Formula & Case & Method & Remark & ²⁹Si principal hyperfine coupling constant (smallest in magnitude) [MHz] & ²⁹Si A-tensor principal component of second-largest magnitude [MHz] & Largest-magnitude principal value of the ²⁹Si hyperfine tensor [MHz] \\
\hline
Si & substitutional gold dopant complexed with a substitutional aluminum dopant, charge 0, spin 1, about C3v symmetry, nucleus: Si with 3 Si at 2.34 to 2.36 Å and 1 Au at 2.42 Å, 2.42 Å from the atom with the most spin, mean of 3 alike & DFT-HSE06 & the ground state is unsure; the isotropic part lacks core polarization & -19.6 & -20.2 & -64.8 \\
β-SiC & copper on the silicon site, 3C polytype, charge +1, spin 1, about C3v symmetry, nucleus: Si with 4 C at 1.87 to 1.89 Å, 3.11 Å from the atom with the most spin, mean of 6 alike & DFT-HSE06 & the isotropic part lacks core polarization & 5.76 & 7.71 & 8.19 \\